DFT results

Compound; Symmetry; Case; Functional; Result
Sr2Al3Ge; R-3m; -; r²SCAN; "density of states within about 0.2 eV of the Fermi level 0.398 states/eV per atom; Drude plasma energy (mean over directions) 4.431 eV; Drude plasma energy (in the basal plane) 4.620 eV; Drude plasma energy (along c) 4.025 eV; resistivity times mean free path, ρλ (mean over directions) 17.77 10⁻¹⁶ Ω m²; resistivity times mean free path, ρλ (in the basal plane) 16.72 10⁻¹⁶ Ω m²"
Cs2PtF4Cl2; I4/mmm; -; WC; lowest optical phonon at the zone centre (negative if imaginary) 41.49 cm⁻¹
HgMgTeSe; Pmm2; -; HSE06; volume 31.1 Å³ per atom
InZn3AgTe5; P1; -; PBEsol; "density 5.884 g/cm³; mean distance to the nearest neighbour 2.648 Å; lattice constant a 7.203 Å; lattice constant b 7.571 Å; lattice constant c 11.57 Å; mean distance from the Te site to its 4 nearest neighbours 2.688 Å"
PdNa2C2; P-3m1; [0001] axis strained uniaxially by -3.6%; PBEsol; lowest optical phonon at the zone centre (negative if imaginary) 84.97 cm⁻¹
GaAuCuCa2; Cm; -; r²SCAN; "density 6.294 g/cm³; mean distance to the nearest neighbour 2.765 Å; mean distance from Cu to its 10 nearest neighbours 2.921 Å; mean distance from Au to its 10 nearest neighbours 2.946 Å"
Zn2TeSe; Cm; -; r²SCAN; volume 30.3 Å³ per atom
FeCoSn2Si2; C2; -; PBEsol; "density 7.611 g/cm³; mean distance to the nearest neighbour 2.485 Å; lattice constant a 7.812 Å; lattice constant b 5.854 Å; lattice constant c 5.140 Å; β of the conventional cell 130.7 °"